First-principles data

- reaction [Zn(H2O)6]²⁺ + C2H2N3⁻ ⇌ [Zn(C2H2N3)(H2O)5]⁺ + H2O in aqueous solution, ligand, in any protonation state: 1,2,4-triazole: PBE0-D3(BJ)/SMD//B3LYP-D4 with 12 explicit outer waters (remark: the same calculation in ωB97M-V/SMD missed its lab check; the method's mean absolute error on like measurements is 2.2 log units) log10 of the association constant at 25 °C 5.7
- the aqueous equilibrium [Cu(H2O)4]⁺ + C2H4NO2⁻ ⇌ [Cu(C2H4NO2)(H2O)] + 3 H2O, ligand, in any protonation state: glycinate: PBE0-D3(BJ)/SMD//B3LYP-D4 with no outer waters (remark: the same calculation in ωB97M-V/SMD missed its lab check; the method's mean absolute error on like measurements is 8.8 log units) log10 of the association constant at 25 °C 12.5